Q: What does SCAN give for Fe2Co in R32?
A: The density of states within about 0.2 eV of the Fermi level is 1.339 states/eV per atom.

Task: estimate the DFT-PBEsol result for Ti$_{3}$Mn in Cmmm.
Answer: density of states within about 0.2 eV of the Fermi level 1.483 states/eV per atom and mean Fermi velocity 2.245 10⁵ m/s

Task: estimate the DFT (LDA) result for Zn2SbBr in R3m.
Answer: density of states within about 0.2 eV of the Fermi level 0.147 states/eV per atom, shear modulus (Hill average) 10.60 GPa, Young's modulus (Hill average) 29.26 GPa, elastic constant C11 68.81 GPa, elastic constant C12 49.63 GPa and elastic constant C13 22.97 GPa

Task: estimate the DFT-PBEsol result for Sc$_{2}$ZnPb in P4/mmm (+4.5% uniaxial strain along [100], other dimensions held).
Answer: density of states within about 0.2 eV of the Fermi level 0.726 states/eV per atom, mean Fermi velocity 3.085 10⁵ m/s, energy relative to the unstrained cell 9.205 meV/atom and uniaxial stress, positive in tension 2.938 GPa

Task: estimate the DFT-PBEsol result for CdFeO$_{2}$ in P4/mmm (at 4.5 GPa).
Answer: density of states within about 0.2 eV of the Fermi level 0.505 states/eV per atom, mean Fermi velocity 3.628 10⁵ m/s, spin polarisation near the Fermi level -61.98 % and largest spin moment on one atom 2.819 μB

Task: estimate the DFT (LDA) result for gamma-Nb$_{4}$N$_{3}$ in I4/mmm.
Answer: density of states within about 0.2 eV of the Fermi level 0.405 states/eV per atom

Q: What does PBE+D4 give for AlBP$_{2}$ in P$\bar{3}$m1?
A: The density of states within about 0.2 eV of the Fermi level is 0.315 states/eV per atom.

Q: What does DFT (LDA) give for K$_{2}$BiNbO$_{6}$ in Pmm2?
A: The density of states within about 0.2 eV of the Fermi level is 0.234 states/eV per atom.

Q: What does DFT-PBEsol give for TiCrCN in P4/mmm (remark: not the ground state)?
A: The density of states within about 0.2 eV of the Fermi level is 0.621 states/eV per atom, the mean Fermi velocity is 3.257 10⁵ m/s, the spin polarisation near the Fermi level is 50.46 % and the largest spin moment on one atom is 1.733 μB.

Task: estimate the DFT-PBEsol result for Ag$_{3}$Cu$_{2}$NiSn$_{2}$ in Pm (+3% biaxial strain in the (001) plane).
Answer: density of states within about 0.2 eV of the Fermi level 0.358 states/eV per atom, energy relative to the unstrained cell 12.88 meV/atom and mean in-plane stress, positive in tension 4.334 GPa

Task: estimate the DFT (LDA) result for Ti3VAl2C2 in P3m1 (+2% biaxial strain in the (0001) plane).
Answer: density of states within about 0.2 eV of the Fermi level 0.474 states/eV per atom

Task: estimate the PBEsol+SOC result for a 2D sheet of HfTiS$_{2}$Se$_{2}$ (+1.6% uniaxial strain along a shortest lattice vector).
Answer: density of states within about 0.2 eV of the Fermi level 0.090 states/eV per atom

Q: What does DFT-PBEsol give for Cr$_{4}$CN$_{3}$ in Cmmm?
A: The density of states within about 0.2 eV of the Fermi level is 0.744 states/eV per atom, the spin polarisation near the Fermi level is 36.05 % and the largest spin moment on one atom is 1.752 μB.

Task: estimate the r2SCAN+rVV10 result for ordered CdS$_{0.2}$Te$_{0.8}$ in I4/mmm (at 1.5 GPa).
Answer: density of states within about 0.2 eV of the Fermi level 0.253 states/eV per atom

Task: estimate the r2SCAN+rVV10 result for Zr$_{2}$S$_{2}$SeTe in P3m1.
Answer: density of states within about 0.2 eV of the Fermi level 0.212 states/eV per atom

Q: What does DFT (LDA) give for Sn$_{2}$SbNbO$_{6}$ in Pmm2?
A: The density of states within about 0.2 eV of the Fermi level is 0.244 states/eV per atom.